Calculations on F6OsSr [R-3] (in the BaOsF6 lattice) with HSE06 hybrid DFT yield a calculated electronic band gap of 2.19 eV. Calculations on La6YSe8 [Fm-3m] with DFT (PBEsol) yield a unit cell dimension a of 11.97 Å, a ρ_calc of 6.013 g/cm³ and a mean nearest-neighbour (NN) spacing of 2.947 Å. With r2SCAN meta-GGA, we obtain for CoNi2Pb [F-43m] a total magnetic moment per atom of 0.58 μ_B/atom. Calculations on Sn2YZn [P4/nmm] (uniaxial strain ∥ [100]: +3.6%) with r2SCAN meta-GGA yield a volume per atom of 23.6 Å3/atom. With HSE06+D3, we obtain for AsClTe [P3m1] a volume per atom of 26.8 Å3/atom. Calculations on C9H4Cl3IO [P-1] (P = 3 GPa) with rVV10 yield a hole conductivity effective mass (directional harmonic mean) of 2.226 m_0. Calculations on COTe [R3m] with HSE06+D3 yield a calculated electronic band gap of 3.98 eV. Calculations on Cu2Hf2In2SSe5 [Pm] (uniaxial strain ∥ [100]: +1.5%) with HSE06 hybrid DFT yield a calculated lowest direct band-gap energy E_dir of 0.952 eV.